| crystal | system | functional | remark | result |
|---|---|---|---|---|
| the aqueous cleavage of the Zn-O bond of Zn(OH)(H2O)2-OZn(OH)(H2O)2 (a cluster model of an oxide of In, Ga, Zn or Sn, such as IGZO or ITO) by NH2OH (by its O) | 3 further explicit waters, etchant at 1 mol/L, a path on which the metal first binds the new group | ωB97M-V/SMD//B3LYP-D4 | this method missed its lab check; includes the metal's uptake of water; the metal may hold too few waters; forms with a further bridge, which can be much lower, were left out | ΔG of TS2 vs. separated reactants (Zn–O cleavage, 25 °C) 20.1 kJ mol⁻¹; G(product complex) − G(separated reactants) at 25 °C 8.7 kJ mol⁻¹ |
| hexagonal lanthanum oxide | complex of aluminum replacing lanthanum and nitrogen replacing oxygen (Al_La–N_O), charge state 0, total spin 1/2, O site with CN = 6 (avg. O–La 2.73 Å), point group ≈ Cs | HSE06 | this charge is never the stable one | spin population summed over all Al atoms 0.00 electrons; spin population summed over all La atoms 0.05 electrons; spin population summed over all N atoms 0.88 electrons; spin population summed over all O atoms 0.07 electrons |